Compound; Space group; System; Functional; Result
Ca₄O₃; No. 123; -; PET-OMat, harmonic, on a structure that the potential relaxed and DFT didn't; "lowest optical phonon at Γ (negative if imaginary) by a learned potential 11 cm⁻¹; highest phonon at Γ without the LO shift by a learned potential 513 cm⁻¹; lowest phonon among the waves that double the cell (negative if imaginary) by a learned potential -24 cm⁻¹; most imaginary phonon (negative, or 0 if there is none) by a learned potential -24 cm⁻¹; top of the phonon spectrum by a learned potential 513 cm⁻¹"
WB₆; No. 167; -; PET-MAD, harmonic, on a structure that the potential relaxed and DFT didn't; "lowest optical phonon at Γ (negative if imaginary) by a learned potential 33 cm⁻¹; highest phonon at Γ without the LO shift by a learned potential 1004 cm⁻¹; lowest phonon among the waves that double the cell (negative if imaginary) by a learned potential 56 cm⁻¹; most imaginary phonon (negative, or 0 if there is none) by a learned potential 0 cm⁻¹; top of the phonon spectrum by a learned potential 1004 cm⁻¹; mean phonon frequency by a learned potential 575 cm⁻¹"
ScZn₂Ge₃; No. 156; -; PET-MAD, harmonic, on a structure that the potential relaxed and DFT didn't; "lowest optical phonon at Γ (negative if imaginary) by a learned potential 6 cm⁻¹; highest phonon at Γ without the LO shift by a learned potential 281 cm⁻¹; lowest phonon among the waves that double the cell (negative if imaginary) by a learned potential -69 cm⁻¹; most imaginary phonon (negative, or 0 if there is none) by a learned potential -69 cm⁻¹; top of the phonon spectrum by a learned potential 289 cm⁻¹"
Ta₄CuC; No. 8; -; PET-MAD, harmonic, on a structure that the potential relaxed and DFT didn't; "lowest optical phonon at Γ (negative if imaginary) by a learned potential 9 cm⁻¹; highest phonon at Γ without the LO shift by a learned potential 727 cm⁻¹; lowest phonon among the waves that double the cell (negative if imaginary) by a learned potential 5 cm⁻¹; most imaginary phonon (negative, or 0 if there is none) by a learned potential 0 cm⁻¹; top of the phonon spectrum by a learned potential 744 cm⁻¹; mean phonon frequency by a learned potential 218 cm⁻¹"
AsTeO₄Br; No. 11; -; PET-MAD, harmonic, on a structure that the potential relaxed and DFT didn't; "lowest optical phonon at Γ (negative if imaginary) by a learned potential 31 cm⁻¹; highest phonon at Γ without the LO shift by a learned potential 925 cm⁻¹; lowest phonon among the waves that double the cell (negative if imaginary) by a learned potential -69 cm⁻¹; most imaginary phonon (negative, or 0 if there is none) by a learned potential -69 cm⁻¹; top of the phonon spectrum by a learned potential 955 cm⁻¹"
Y3Rh2Ge; Cmcm; -; PET-MAD, harmonic, on a structure that the potential relaxed and DFT didn't; "lowest optical phonon at Γ (negative if imaginary) by a learned potential 41 cm⁻¹; highest phonon at Γ without the LO shift by a learned potential 208 cm⁻¹; lowest phonon among the waves that double the cell (negative if imaginary) by a learned potential 21 cm⁻¹; most imaginary phonon (negative, or 0 if there is none) by a learned potential 0 cm⁻¹; top of the phonon spectrum by a learned potential 215 cm⁻¹; mean phonon frequency by a learned potential 125 cm⁻¹"
NiAl₃SiN₅; No. 111; -; PET-MAD, harmonic, on a structure that the potential relaxed and DFT didn't; "lowest optical phonon at Γ (negative if imaginary) by a learned potential 38 cm⁻¹; highest phonon at Γ without the LO shift by a learned potential 912 cm⁻¹; lowest phonon among the waves that double the cell (negative if imaginary) by a learned potential 18 cm⁻¹; most imaginary phonon (negative, or 0 if there is none) by a learned potential 0 cm⁻¹; top of the phonon spectrum by a learned potential 912 cm⁻¹; mean phonon frequency by a learned potential 527 cm⁻¹"
Cu4Si3; I-4m2; -; PET-MAD, harmonic, on a structure that the potential relaxed and DFT didn't; "lowest optical phonon at Γ (negative if imaginary) by a learned potential 16 cm⁻¹; highest phonon at Γ without the LO shift by a learned potential 523 cm⁻¹; lowest phonon among the waves that double the cell (negative if imaginary) by a learned potential -14 cm⁻¹; most imaginary phonon (negative, or 0 if there is none) by a learned potential -14 cm⁻¹; top of the phonon spectrum by a learned potential 523 cm⁻¹"
Mg₃B₂N₄; No. 68; -; PET-MAD, harmonic, on a structure that the potential relaxed and DFT didn't; "lowest optical phonon at Γ (negative if imaginary) by a learned potential 78 cm⁻¹; highest phonon at Γ without the LO shift by a learned potential 1727 cm⁻¹; lowest phonon among the waves that double the cell (negative if imaginary) by a learned potential 38 cm⁻¹; most imaginary phonon (negative, or 0 if there is none) by a learned potential 0 cm⁻¹; top of the phonon spectrum by a learned potential 1852 cm⁻¹; mean phonon frequency by a learned potential 524 cm⁻¹"
CoPt₂IrTe₆; No. 10; -; PET-OMat, harmonic, on a structure that the potential relaxed and DFT didn't; "lowest optical phonon at Γ (negative if imaginary) by a learned potential -76 cm⁻¹; highest phonon at Γ without the LO shift by a learned potential 269 cm⁻¹; lowest phonon among the waves that double the cell (negative if imaginary) by a learned potential -104 cm⁻¹; most imaginary phonon (negative, or 0 if there is none) by a learned potential -104 cm⁻¹; top of the phonon spectrum by a learned potential 277 cm⁻¹"
YSi₅; No. 10; -; PET-MAD, harmonic, on a structure that the potential relaxed and DFT didn't; "lowest optical phonon at Γ (negative if imaginary) by a learned potential 25 cm⁻¹; highest phonon at Γ without the LO shift by a learned potential 517 cm⁻¹; lowest phonon among the waves that double the cell (negative if imaginary) by a learned potential 11 cm⁻¹; most imaginary phonon (negative, or 0 if there is none) by a learned potential 0 cm⁻¹; top of the phonon spectrum by a learned potential 534 cm⁻¹; mean phonon frequency by a learned potential 281 cm⁻¹"
In₃WN₅; No. 4; -; PET-MAD, harmonic, on a structure that the potential relaxed and DFT didn't; "lowest optical phonon at Γ (negative if imaginary) by a learned potential 23 cm⁻¹; highest phonon at Γ without the LO shift by a learned potential 1113 cm⁻¹; lowest phonon among the waves that double the cell (negative if imaginary) by a learned potential 10 cm⁻¹; most imaginary phonon (negative, or 0 if there is none) by a learned potential 0 cm⁻¹; top of the phonon spectrum by a learned potential 1132 cm⁻¹; mean phonon frequency by a learned potential 355 cm⁻¹"
Ir₂SiO₆; No. 113; -; PET-OMat, harmonic, on a structure that the potential relaxed and DFT didn't; "lowest optical phonon at Γ (negative if imaginary) by a learned potential -128 cm⁻¹; highest phonon at Γ without the LO shift by a learned potential 928 cm⁻¹; lowest phonon among the waves that double the cell (negative if imaginary) by a learned potential -128 cm⁻¹; most imaginary phonon (negative, or 0 if there is none) by a learned potential -128 cm⁻¹; top of the phonon spectrum by a learned potential 928 cm⁻¹"
NiB₈; No. 2; -; PET-MAD, harmonic, on a structure that the potential relaxed and DFT didn't; "lowest optical phonon at Γ (negative if imaginary) by a learned potential 45 cm⁻¹; highest phonon at Γ without the LO shift by a learned potential 996 cm⁻¹; lowest phonon among the waves that double the cell (negative if imaginary) by a learned potential -107 cm⁻¹; most imaginary phonon (negative, or 0 if there is none) by a learned potential -107 cm⁻¹; top of the phonon spectrum by a learned potential 1016 cm⁻¹"
In2HfO5; Cmcm; -; PET-MAD, harmonic, on a structure that the potential relaxed and DFT didn't; "lowest optical phonon at Γ (negative if imaginary) by a learned potential 75 cm⁻¹; highest phonon at Γ without the LO shift by a learned potential 768 cm⁻¹; lowest phonon among the waves that double the cell (negative if imaginary) by a learned potential 36 cm⁻¹; most imaginary phonon (negative, or 0 if there is none) by a learned potential 0 cm⁻¹; top of the phonon spectrum by a learned potential 787 cm⁻¹; mean phonon frequency by a learned potential 333 cm⁻¹"
GeSbSe₄; No. 44; -; PET-MAD, harmonic, on a structure that the potential relaxed and DFT didn't; "lowest optical phonon at Γ (negative if imaginary) by a learned potential 9 cm⁻¹; highest phonon at Γ without the LO shift by a learned potential 307 cm⁻¹; lowest phonon among the waves that double the cell (negative if imaginary) by a learned potential -7 cm⁻¹; top of the phonon spectrum by a learned potential 311 cm⁻¹"
BaZnTi₂N₄; No. 198; -; PET-MAD, harmonic, on a structure that the potential relaxed and DFT didn't; "lowest optical phonon at Γ (negative if imaginary) by a learned potential 86 cm⁻¹; highest phonon at Γ without the LO shift by a learned potential 913 cm⁻¹; lowest phonon among the waves that double the cell (negative if imaginary) by a learned potential 64 cm⁻¹; most imaginary phonon (negative, or 0 if there is none) by a learned potential 0 cm⁻¹; top of the phonon spectrum by a learned potential 939 cm⁻¹; mean phonon frequency by a learned potential 352 cm⁻¹"
Sc₃Ge₂; No. 14; -; PET-MAD, harmonic, on a structure that the potential relaxed and DFT didn't; "lowest optical phonon at Γ (negative if imaginary) by a learned potential 27 cm⁻¹; highest phonon at Γ without the LO shift by a learned potential 320 cm⁻¹; lowest phonon among the waves that double the cell (negative if imaginary) by a learned potential -47 cm⁻¹; most imaginary phonon (negative, or 0 if there is none) by a learned potential -47 cm⁻¹; top of the phonon spectrum by a learned potential 320 cm⁻¹"
Y₂Si₅; No. 59; -; PET-MAD, harmonic, on a structure that the potential relaxed and DFT didn't; "lowest optical phonon at Γ (negative if imaginary) by a learned potential -138 cm⁻¹; highest phonon at Γ without the LO shift by a learned potential 468 cm⁻¹; lowest phonon among the waves that double the cell (negative if imaginary) by a learned potential -138 cm⁻¹; most imaginary phonon (negative, or 0 if there is none) by a learned potential -138 cm⁻¹; top of the phonon spectrum by a learned potential 468 cm⁻¹"
Ga₃S₄; No. 58; -; PET-MAD, harmonic, on a structure that the potential relaxed and DFT didn't; "lowest optical phonon at Γ (negative if imaginary) by a learned potential 29 cm⁻¹; highest phonon at Γ without the LO shift by a learned potential 432 cm⁻¹; lowest phonon among the waves that double the cell (negative if imaginary) by a learned potential 16 cm⁻¹; most imaginary phonon (negative, or 0 if there is none) by a learned potential 0 cm⁻¹; top of the phonon spectrum by a learned potential 432 cm⁻¹; mean phonon frequency by a learned potential 221 cm⁻¹"
Y₂Zn₂O₅; No. 62; -; PET-MAD, harmonic, on a structure that the potential relaxed and DFT didn't; "lowest optical phonon at Γ (negative if imaginary) by a learned potential 65 cm⁻¹; highest phonon at Γ without the LO shift by a learned potential 734 cm⁻¹; lowest phonon among the waves that double the cell (negative if imaginary) by a learned potential 41 cm⁻¹; most imaginary phonon (negative, or 0 if there is none) by a learned potential 0 cm⁻¹; top of the phonon spectrum by a learned potential 747 cm⁻¹; mean phonon frequency by a learned potential 313 cm⁻¹"
CrHfO₅; No. 20; -; PET-MAD, harmonic, on a structure that the potential relaxed and DFT didn't; "lowest optical phonon at Γ (negative if imaginary) by a learned potential 26 cm⁻¹; highest phonon at Γ without the LO shift by a learned potential 977 cm⁻¹; lowest phonon among the waves that double the cell (negative if imaginary) by a learned potential 19 cm⁻¹; most imaginary phonon (negative, or 0 if there is none) by a learned potential 0 cm⁻¹; top of the phonon spectrum by a learned potential 1058 cm⁻¹; mean phonon frequency by a learned potential 406 cm⁻¹"
Zr₈NbPb₃C₆; No. 193; element: Pb; a learned potential, harmonic, on a structure that the potential relaxed and DFT didn't; "lowest optical phonon at Γ (negative if imaginary) by a learned potential 39 cm⁻¹; highest phonon at Γ without the LO shift by a learned potential 620 cm⁻¹; lowest phonon among the waves that double the cell (negative if imaginary) by a learned potential 25 cm⁻¹; most imaginary phonon (negative, or 0 if there is none) by a learned potential 0 cm⁻¹; top of the phonon spectrum by a learned potential 627 cm⁻¹; mean phonon frequency by a learned potential 305 cm⁻¹"
NiMnTi₂N₄; No. 123; -; PET-OMat, harmonic, on a structure that the potential relaxed and DFT didn't; "lowest optical phonon at Γ (negative if imaginary) by a learned potential -47 cm⁻¹; highest phonon at Γ without the LO shift by a learned potential 553 cm⁻¹; lowest phonon among the waves that double the cell (negative if imaginary) by a learned potential 26 cm⁻¹; most imaginary phonon (negative, or 0 if there is none) by a learned potential -47 cm⁻¹; top of the phonon spectrum by a learned potential 640 cm⁻¹"
SrSc₂SiO₆; No. 14; -; PET-MAD, harmonic, on a structure that the potential relaxed and DFT didn't; "lowest optical phonon at Γ (negative if imaginary) by a learned potential 91 cm⁻¹; highest phonon at Γ without the LO shift by a learned potential 945 cm⁻¹; lowest phonon among the waves that double the cell (negative if imaginary) by a learned potential 55 cm⁻¹; most imaginary phonon (negative, or 0 if there is none) by a learned potential 0 cm⁻¹; top of the phonon spectrum by a learned potential 984 cm⁻¹; mean phonon frequency by a learned potential 399 cm⁻¹"
Li₂Sc₃P₃S; No. 156; -; a learned potential, harmonic, on a structure that the potential relaxed and DFT didn't; "lowest optical phonon at Γ (negative if imaginary) by a learned potential 39 cm⁻¹; highest phonon at Γ without the LO shift by a learned potential 474 cm⁻¹; lowest phonon among the waves that double the cell (negative if imaginary) by a learned potential 18 cm⁻¹; most imaginary phonon (negative, or 0 if there is none) by a learned potential 0 cm⁻¹; top of the phonon spectrum by a learned potential 546 cm⁻¹; mean phonon frequency by a learned potential 274 cm⁻¹"
In₂W₂O₅; No. 14; -; PET-MAD, harmonic, on a structure that the potential relaxed and DFT didn't; "lowest optical phonon at Γ (negative if imaginary) by a learned potential 27 cm⁻¹; highest phonon at Γ without the LO shift by a learned potential 735 cm⁻¹; lowest phonon among the waves that double the cell (negative if imaginary) by a learned potential 8 cm⁻¹; most imaginary phonon (negative, or 0 if there is none) by a learned potential 0 cm⁻¹; top of the phonon spectrum by a learned potential 739 cm⁻¹; mean phonon frequency by a learned potential 317 cm⁻¹"
SrGa₂Sn₃; No. 26; -; PET-MAD, harmonic, on a structure that the potential relaxed and DFT didn't; "lowest optical phonon at Γ (negative if imaginary) by a learned potential 39 cm⁻¹; highest phonon at Γ without the LO shift by a learned potential 218 cm⁻¹; lowest phonon among the waves that double the cell (negative if imaginary) by a learned potential 23 cm⁻¹; most imaginary phonon (negative, or 0 if there is none) by a learned potential 0 cm⁻¹; top of the phonon spectrum by a learned potential 218 cm⁻¹; mean phonon frequency by a learned potential 124 cm⁻¹"
GdIn₂O₄; No. 160; -; PET-OMat, harmonic, on a structure that the potential relaxed and DFT didn't; "lowest optical phonon at Γ (negative if imaginary) by a learned potential 39 cm⁻¹; highest phonon at Γ without the LO shift by a learned potential 606 cm⁻¹; lowest phonon among the waves that double the cell (negative if imaginary) by a learned potential 21 cm⁻¹; most imaginary phonon (negative, or 0 if there is none) by a learned potential 0 cm⁻¹; top of the phonon spectrum by a learned potential 606 cm⁻¹; mean phonon frequency by a learned potential 271 cm⁻¹"
La3Rh2Pt; P63/mmc; at: M; PET-MAD, harmonic, on a structure that the potential relaxed and DFT didn't; "lowest optical phonon at Γ (negative if imaginary) by a learned potential 32 cm⁻¹; highest phonon at Γ without the LO shift by a learned potential 155 cm⁻¹; lowest phonon among the waves that double the cell (negative if imaginary) by a learned potential 18 cm⁻¹; most imaginary phonon (negative, or 0 if there is none) by a learned potential 0 cm⁻¹; top of the phonon spectrum by a learned potential 155 cm⁻¹; mean phonon frequency by a learned potential 98 cm⁻¹"
CrMnAsF; No. 129; -; PET-OMat, harmonic, on a structure that the potential relaxed and DFT didn't; "lowest optical phonon at Γ (negative if imaginary) by a learned potential 19 cm⁻¹; highest phonon at Γ without the LO shift by a learned potential 414 cm⁻¹; lowest phonon among the waves that double the cell (negative if imaginary) by a learned potential -65 cm⁻¹; most imaginary phonon (negative, or 0 if there is none) by a learned potential -65 cm⁻¹; top of the phonon spectrum by a learned potential 415 cm⁻¹"
Ca₃Hf₂Ge; No. 6; -; PET-OMat, harmonic, on a structure that the potential relaxed and DFT didn't; "lowest optical phonon at Γ (negative if imaginary) by a learned potential 7 cm⁻¹; highest phonon at Γ without the LO shift by a learned potential 221 cm⁻¹; lowest phonon among the waves that double the cell (negative if imaginary) by a learned potential -35 cm⁻¹; most imaginary phonon (negative, or 0 if there is none) by a learned potential -35 cm⁻¹; top of the phonon spectrum by a learned potential 221 cm⁻¹"